| Compound | Symmetry | Theory | Formation energy [eV per atom] |
|---|---|---|---|
| yttrium tin sulfide (Y$_{2}$SnS$_{4}$) | R$\bar{3}$m, #166 | r²SCAN | -1.7 |
| magnesium tin telluride (MgSn$_{4}$Te$_{5}$) | I4/m, #87 | r²SCAN+rVV10 | -0.4 |
| SrOsO3 | Pnma | r²SCAN | -1.9 |
| titanium niobium nitride (Ti$_{4}$NbN$_{4}$) | I4/m, #87 | r²SCAN | -1.7 |
| bismuth iron scandium oxide (Bi$_{2}$FeScO$_{6}$) | P2$_{1}$, #4 | r²SCAN | -2.0 |
| potassium lithium tin telluride (KLiSn$_{2}$Te$_{3}$) | P4/nmm, #129 | r²SCANh | -0.7 |
| ScCr(BO3)2 | R-3 | r²SCAN+U | -3.0 |
| calcium mercury titanium oxide (CaHgTi$_{2}$O$_{6}$) | Pmn2$_{1}$, #31 | r²SCAN | -2.8 |